Computed values

With r2SCAN + SOC, we obtain for free holes in Li4(OH)3Br (space group P21/m) (remark: The holes are so heavy that they may hop rather than move in bands, which the calculation assumes) a Seebeck coefficient at 900 K (doping 1e+18 per cm³) of 867 μV/K, a Seebeck coefficient at 900 K (doping 1e+19 per cm³) of 669 μV/K, a Seebeck coefficient at 900 K (doping 1e+20 per cm³) of 471 μV/K and a Seebeck coefficient at 900 K (doping 1e+21 per cm³) of 275 μV/K.
With DFT-r2SCAN, we obtain for Ba3Mo2O9 (space group R-3c) an electronic permittivity of 4.13, an ionic permittivity of 13.5, a refractive index of 2.03, a birefringence of 0.015, a reflectance below the gap of 0.116 and an electronic polarisability of 25.2 Å³ per formula unit.
Calculations on ThPtSn (space group F-43m) (at 600 K) with DFT-r2SCAN yield a frequency below which heat is carried (50%) of 48 cm-1 and a frequency below which heat is carried (90%) of 129 cm-1.
With r2SCAN and r2SCAN+rVV10, we obtain for Sr2AuSb (space group Fm-3m) an electronic permittivity of 18.6, an ionic permittivity of 10.5, a refractive index of 4.31, a birefringence of 0.000, a reflectance below the gap of 0.389 and an electronic polarisability of 24.5 Å³ per formula unit.
Calculations on ordered Hg0.4Cd0.6Se0.2S0.8 (space group I-4m2) with r2SCAN+rVV10 and r2SCAN (remark: signs depend on the cell's orientation) yield a piezoelectric strain coefficient (d15) of -18.5 pC/N and a piezoelectric strain coefficient (d31) of -8.5 pC/N.
Calculations on WMoO4 (space group Cmmm) (at 600 K) with r2SCAN+U yield a cubic forces at classical thermal displacements percent of harmonic of 19, a four phonon percent of heat carrying phonons scattering of 7 and a tunnelling percent of conductivity of 2.
With r2SCAN + SOC, we obtain for B-V2O5 (space group C2/c) a undoped carriers of each sign (900 K) of 2.4e+16 per cm³.
With DFT-HSE06, we obtain for AgPtPS2 (space group Cmc21) an electronic permittivity of 11.6, a refractive index of 3.41, a birefringence of 0.287, a reflectance below the gap of 0.299 and an electronic polarisability of 17.1 Å³ per formula unit.
With r2SCAN+rVV10, we obtain for VOF3 (space group P21/c) a vibrational free energy (50 K) of 68 meV/atom, a vibrational free energy (100 K) of 65 meV/atom, a vibrational free energy (200 K) of 54 meV/atom, a vibrational free energy (298 K) of 34 meV/atom, a vibrational free energy (600 K) of -61 meV/atom and a vibrational free energy (1000 K) of -242 meV/atom.
With r2SCAN and r2SCAN+rVV10, we obtain for Cs2CuNbSe4 (space group Fddd) a highest polar longitudinal frequency of 337 cm-1.
With DFT-r2SCAN, we obtain for strontium fluorapatite (Sr5(PO4)3F) a rms displacement at 298 K (F, c) of 0.228 Å and a rms displacement at 298 K (F, perpendicular to c) of 0.099 Å.
Calculations on Sr3MgPdO6 (space group R-3c) with DFT-r2SCAN yield an electronic permittivity of 4.38, an ionic permittivity of 7.68, a refractive index of 2.09, a birefringence of 0.072, a reflectance below the gap of 0.125 and an electronic polarisability of 18.7 Å³ per formula unit.
With r2SCAN+rVV10, we obtain for K2S2 (space group P-62m) a rms displacement along one axis at 0 K (K) of 0.064 Å and a rms displacement along one axis at 0 K (S) of 0.064 Å.
With DFT-r2SCAN, we obtain for KLiSi2O5 (space group P21) (remark: signs depend on the cell's orientation) a piezoelectric strain coefficient (d14) of 0.6 pC/N, a piezoelectric strain coefficient (d16) of 0.8 pC/N, a piezoelectric strain coefficient (d21) of 0.4 pC/N, a piezoelectric strain coefficient (d22) of -3.0 pC/N, a piezoelectric strain coefficient (d23) of -0.6 pC/N and a piezoelectric strain coefficient (d25) of 4.6 pC/N.
Calculations on free holes in Sr(AsF6)F (space group P-1) with r2SCAN + SOC yield a Seebeck coefficient at 900 K (doping 1e+18 per cm³) of 791 μV/K, a Seebeck coefficient at 900 K (doping 1e+19 per cm³) of 593 μV/K, a Seebeck coefficient at 900 K (doping 1e+20 per cm³) of 395 μV/K and a Seebeck coefficient at 900 K (doping 1e+21 per cm³) of 198 μV/K.
With HSE06 + SOC, we obtain for holes in Ba3B2N4 (space group P212121) (remark: The holes are so heavy that they may hop rather than move in bands, which the calculation assumes) a Seebeck coefficient at 600 K (doping 1e+18 per cm³) of 791 μV/K, a Seebeck coefficient at 600 K (doping 1e+19 per cm³) of 593 μV/K, a Seebeck coefficient at 600 K (doping 1e+20 per cm³) of 394 μV/K and a Seebeck coefficient at 600 K (doping 1e+21 per cm³) of 193 μV/K.
Calculations on EuZnAsF (space group P4/nmm) (at 300 K) with DFT-r2SCAN yield a frequency below which heat is carried in 100 nm grains (50%) of 62 cm-1 and a frequency below which heat is carried in 100 nm grains (90%) of 228 cm-1.
Calculations on Sc3PtAl3Ge2 (space group P-62m) with PBEsol + SOC yield a highest phonon energy of 47 meV.
With r2SCAN+U, we obtain for Mo(PO4)F (space group C2/m) an isochoric specific heat at 298 K of 0.561 J/(g K).
With DFT-HSE06, we obtain for crawfordite (Na3Sr(CO3)(PO4)) an electronic permittivity of 2.37, a refractive index of 1.54, a birefringence of 0.038, a reflectance below the gap of 0.045 and an electronic polarisability of 12.3 Å³ per formula unit. Experiment gives it a refractive index of 1.52 (crawfordite, at 589 nm, least principal value).
With DFT-r2SCAN, we obtain for GaAl2N3 (space group Cm) (at 600 K) a cubic forces at classical thermal displacements percent of harmonic of 18, a four phonon percent of heat carrying phonons scattering of 5 and a tunnelling percent of conductivity of 1.
Calculations on Zr2Pd2GaBi (space group I-42d) with DFT-r2SCAN yield a mean electronic permittivity of 20.23.
With r2SCAN+rVV10, we obtain for InGeS3 (space group P-31m) (at 600 K) a frequency below which heat is carried in 100 nm grains (50%) of 51 cm-1 and a frequency below which heat is carried in 100 nm grains (90%) of 109 cm-1.
With r2SCAN + SOC, we obtain for electrons in the conduction band of ordered Sr0.5Ca0.5Te0.5Se0.5 (space group R3m) a Seebeck coefficient at 300 K (doping 1e+18 per cm³) of -490 μV/K, a Seebeck coefficient at 300 K (doping 1e+19 per cm³) of -294 μV/K, a Seebeck coefficient at 300 K (doping 1e+20 per cm³) of -120 μV/K and a Seebeck coefficient at 300 K (doping 1e+21 per cm³) of -30 μV/K.